## AlZr5C6 (space group C2/m, No. 12)
PET-MAD-S 1.6 (machine-learned potential) results
shear modulus (VRH average): 145.0 GPa
Young's modulus E in the Hill approximation: 349.6 GPa
Poisson's ratio from the Hill-averaged bulk and shear moduli: 0.206
longitudinal sound velocity v_l (polycrystalline): 8.048 km/s
aggregate shear-wave velocity V_S: 4.899 km/s
θ_D from elastic constants: 690.2 K

## AgFeClBr3 (space group P1)
MACE-MPA-0 (machine-learned potential) results
shear modulus (VRH average): 2.51 GPa
Young's modulus E in the Hill approximation: 6.42 GPa
Poisson's ratio from the Hill-averaged bulk and shear moduli: 0.278
longitudinal sound velocity v_l (polycrystalline): 1.533 km/s
aggregate shear-wave velocity V_S: 0.850 km/s
θ_D from elastic constants: 86.21 K

## Ru4AgPt3Al8 (space group I4/mmm, No. 139)
PET-OMat-S (machine-learned potential) results
shear modulus (VRH average): 90.78 GPa
Young's modulus E in the Hill approximation: 233.1 GPa
C11: 299.7 GPa
C12: 107.5 GPa
C13: 133.2 GPa
C33: 269.2 GPa

## B2 PuTe
DFT (r2SCAN) results
remark: doubtful
shear modulus (VRH average): 31.93 GPa
Young's modulus E in the Hill approximation: 81.66 GPa
C11: 97.50 GPa
C12: 43.42 GPa
C44: 35.69 GPa
Poisson's ratio from the Hill-averaged bulk and shear moduli: 0.279

## PbSi7C3Ge5 (space group R3m)
PET-MAD-S 1.6 (machine-learned potential) results
shear modulus (VRH average): 51.36 GPa
Young's modulus E in the Hill approximation: 130.2 GPa
C11: 159.8 GPa
C12: 57.03 GPa
C13: 50.30 GPa
C33: 208.7 GPa

## CeAuOS (space group Cmme, No. 67)
SevenNet-0 (machine-learned potential) results
shear modulus (VRH average): 26.99 GPa
Young's modulus E in the Hill approximation: 71.75 GPa
Poisson's ratio from the Hill-averaged bulk and shear moduli: 0.329
longitudinal sound velocity v_l (polycrystalline): 3.481 km/s
aggregate shear-wave velocity V_S: 1.758 km/s
θ_D from elastic constants: 222.6 K

## Ba2TiPbO6 (space group P4/mmm)
MACE-MPA-0 (machine-learned potential) results
shear modulus (VRH average): 69.61 GPa
Young's modulus E in the Hill approximation: 175.7 GPa
C11: 218.3 GPa
C12: 74.49 GPa
C13: 74.49 GPa
C33: 225.0 GPa

## LaOs2Cd2C (space group P4/mmm, No. 123)
PET-OMAD-S (machine-learned potential) results
shear modulus (VRH average): 80.37 GPa
Young's modulus E in the Hill approximation: 206.2 GPa
C11: 333.1 GPa
C12: 109.3 GPa
C13: 96.54 GPa
C33: 199.6 GPa